Formula & System & Functional & Remark & ¹¹⁵In NQCC (C_Q) [MHz] & Quadrupolar asymmetry parameter ηQ \\
\hline
InGaZnO₄ (amorphous, quench rate = 270 K/ps) & In atom (bonded to 6 O; 3.91 Å from the defect) at interstitial H (charge -1; as H on metal; nearest metals In at 1.8 Å, Zn at 2.1 Å, In at 2.8 Å, Ga at 3.1 Å and Zn at 3.3 Å) & r2SCAN meta-GGA & such values missed their lab check, which had only other elements; a learned potential made the glass; usually not the lowest form at this charge; includes a lasting rearrangement of the glass & -237 & 0.41 \\